Calculated properties

Calculations on the surface reaction Si$_2$H$_6$(ads) → 2 SiH$_3$(ads) on Ru(0001) with 1.9 preadsorbed acetylacetonate ligands per nm² (1.59 nm² cell, acac: acetylacetonate) with RPBE//rev-vdW-DF2 (remark: a bond is so stretched that an adsorbate may be little more than its pieces; the barrier may be too high, as the path starts above the reactants' lowest state; an earlier saddle may be higher) yield a reverse barrier referenced to the products adsorbed separately of 0.72 eV.